{"formula": "Se6SnTiZr", "case": "2D slab", "xc": "HSE06", "electron affinity [eV]": 5.2}
{"formula": "Ge2N4Si", "sg": "P21/m", "xc": "HSE06@PBE", "calculated smallest direct gap [eV]": 4.488}
{"formula": "IrPt2PdSi4", "sg": "Pm", "xc": "PBE", "volume [Å³ per atom]": 15}
{"formula": "CrCuSeTe", "sg": "P3m1", "case": "+1.6% [0001] uniaxial strain", "xc": "PBEsol", "net magnetic moment [μB per atom]": 0.8}
{"formula": "tetragonal lead titanium oxide", "sg": "P4mm", "case": "+1.5% [001] uniaxial strain", "xc": "PBEsol", "hole mass (harmonic mean over directions) [m_e]": 0.484, "energy relative to the unstrained cell [meV/atom]": 0.076, "uniaxial stress, positive in tension [GPa]": 0.186}
{"formula": "Se5Te", "sg": "P1", "case": "-2% [001] uniaxial strain", "xc": "PBEsol", "energy relative to the unstrained cell [meV/atom]": 1.981, "uniaxial stress, positive in tension [GPa]": -1.202}
{"formula": "Cd2S2SeZn", "sg": "I-4m2", "case": "+1% equibiaxial strain in (001)", "xc": "PET-OMat-S (machine-learned potential)", "energy relative to the unstrained cell [meV/atom]": 0.877, "mean in-plane stress, positive in tension [GPa]": 0.552}
{"formula": "BiSbSe2Te", "sg": "R3m", "case": "+1.2% biaxial strain in the (0001) plane", "xc": "PET-OMAD-S+D3(BJ) (machine-learned potential)", "volume [Å³ per atom]": 27}
{"formula": "S2SeZn3", "sg": "Imm2", "case": "-2% equibiaxial strain in (010)", "xc": "GLLB-SC", "calculated smallest direct gap [eV]": 3.081}
{"formula": "ZrSiO4", "sg": "Cmmm", "xc": "HSE03", "calculated smallest direct gap [eV]": 2.799}
{"formula": "ZrMoN2", "sg": "P-6m2", "case": "+2% biaxial strain in the (10-10) plane, other dimensions held", "xc": "PBE", "remark": "doubtful", "mean Fermi velocity [10⁵ m/s]": 2.363}
{"formula": "Mo3Te8W", "sg": "Pmm2", "case": "under biaxial strain of +1.6% in the (010) plane, other dimensions fixed", "xc": "HSE06@PBE", "calculated band gap [eV]": 1.1}